DFT (r2SCAN) gives InAl2B2As5 (R3m) a formation enthalpy of -0.08 eV per atom.

BEEF-vdW predicts that TiWSSe3 (P3m1, trigonal) has a formation enthalpy of -0.72 eV per atom.

DFT (r2SCAN) gives Hf2ZrRu3Fe3Si3 (Imm2, orthorhombic) a formation enthalpy of -0.53 eV per atom.

r²SCAN+rVV10 gives Mn4GaAl (Cmmm, orthorhombic) (remark: doubtful: the reference from which the result counts may be unsound) a formation enthalpy of 0.04 eV per atom.

SevenNet-l3i5+D3(BJ) (machine-learned potential) predicts that Sr4CaS5 (I4/mmm, tetragonal) has a formation enthalpy of -2.30 eV per atom.

DFT (PBEsol) gives Ga3AlNAs3 (Pmm2, orthorhombic) a formation enthalpy of -0.29 eV per atom.

r²SCAN+D3(BJ) gives Na3AgI3Br (Pm-3m, cubic) a formation enthalpy of -1.43 eV per atom.

DFT (PBEsol) predicts that Sc2Au3Ag (P4mm, tetragonal) has a formation enthalpy of -0.74 eV per atom.

AM05 gives LiRu (P-6m2, hexagonal) a formation enthalpy of 0.29 eV per atom.

PET-OMAD-S+D3(BJ) (machine-learned potential) gives Sc2InGaN4 (Cmmm, orthorhombic) a formation enthalpy of -1.10 eV per atom.

DFT-LDA predicts that K2TiCl6 (P-3m1, trigonal) has a formation enthalpy of -2.05 eV per atom. When K2TiCl6 (Fm-3m) is measured, the formation enthalpy is -1747 kJ/mol.

DFT-LDA gives ZrAuGa (P63/mmc, hexagonal) a formation enthalpy of -0.68 eV per atom.

optB88-vdW gives Li2GeSSe2 (Imm2, orthorhombic) (remark: doubtful: it includes the strain energy of another functional's geometry) a formation enthalpy of -0.86 eV per atom.

DFT-LDA gives rhombohedral Ir3Te8 (remark: doubtful: it includes the strain energy of another functional's geometry) a formation enthalpy of -0.23 eV per atom.

hybrid DFT (HSE06) predicts that MgYPt2Si2 (P-3m1, trigonal) (remark: doubtful: it includes the strain energy of another functional's geometry) has a formation enthalpy of -1.07 eV per atom.

vdW-DF-C09 predicts that Mg3Rh2PtIn3 (P-62m) (remark: doubtful: it includes the strain energy of another functional's geometry) has a formation enthalpy of -0.43 eV per atom.

PBEsol+D3(BJ) predicts that Sn4S5 (I4/m, tetragonal) has a formation enthalpy of -0.55 eV per atom.

BEEF-vdW predicts that PbSiTe3 (P-31m, trigonal) has a formation enthalpy of -0.16 eV per atom.

DFT (r2SCAN) predicts that ScGaAl2N4 (P3m1, trigonal) has a formation enthalpy of -1.41 eV per atom.

DFT (r2SCAN) predicts that Ag3P11 (Cm) has a formation enthalpy of -0.06 eV per atom.

rVV10 gives Mo3WSSe7 (Pm, monoclinic) a formation enthalpy of -0.61 eV per atom.

DFT (PBEsol) gives HfTi2C3 (P-3m1) a formation enthalpy of -0.61 eV per atom.

DFT (r2SCAN) predicts that TiRh4Zn2Mg (P4/mmm, tetragonal) has a formation enthalpy of -0.69 eV per atom.

RPA@r²SCAN gives PdSb2 (Fm-3m, cubic) a formation enthalpy of -0.25 eV per atom.